Computed values

At the PBE0-D3(BJ) level, the gas-phase reaction MoCl4(OH) → MoCl3(OH) + Cl shows a Mo-Cl distance to the leaving ligand in the reactant of 2.321 Å, a total Wiberg-Mayer bond order to the leaving ligand of 0.79, a relaxed force constant of the bond that breaks of 183 N/m, a Bader charge on the leaving ligand in the reactant of -0.52 e and an electronic dissociation energy to unrelaxed fragments of 277 kJ/mol.